According to DFT-r2SCAN, Ti2Si3C5 (P3m1) (at 8 GPa) has an a of 3.132 Å, a unit-cell parameter c of 12.96 Å, a ρ_calc of 3.620 g/cc, an avg. NN distance rNN of 1.893 Å, a shortest bond length from Ti to its first coordination sphere of 1.956 Å and a distance from titanium to the furthest atom in its first coordination sphere of 2.063 Å. According to DFT-PBEsol, As3Sb (Pm) has an arithmetic mean of the Voigt and Reuss shear moduli of 29.55 GPa, a Young's modulus E in the Hill approximation of 74.41 GPa, a νH of 0.259, a polycrystalline longitudinal sound velocity of 3.837 km/s, a speed of sound (shear waves, polycrystal) of 2.188 km/s and an elastic Debye temperature θD of 253.4 K.